crystal & space group & system & functional & remark & result \\
\hline
tetragonal CoNiTa$_{4}$ & P4/mmm & 1 + 1 superlattice & PBEsol & - & E$_{f}$ 0.31 eV atom⁻¹ \\
Ga$_{2}$SSe & - & two-dimensional crystal, two layers, parallel, S over Ga & HSE06@PBE & doubtful & electron affinity (EA) 3.42 eV \\
Te$_{2}$W & - & two-dimensional crystal & PBEsol & - & ionisation energy 4.77 eV \\
cubic Cl$_{6}$KTeTl & F-43m & 1 + 1 superlattice & PBE & - & computed band gap 2.24 eV \\
InGaS2 & - & sheet, two layers, turned 180°, S over a hollow & r2SCAN+D3(BJ) & - & interlayer binding energy of the bilayer 0.251 J/m² \\
GaAlAsP & Pmm2 & 3 + 3 superlattice & HSE06@PBE & - & computed band gap 2.02 eV \\
rhombohedral AlGaInO$_{6}$Sc & R3 & 1 + 1 superlattice & PBE & - & E$_{f}$ -2.42 eV atom⁻¹ \\
monoclinic AgCuPdSn & Pm & - & PBEsol & - & average distance from Pd to its 12 nearest neighbors 2.833 Å \\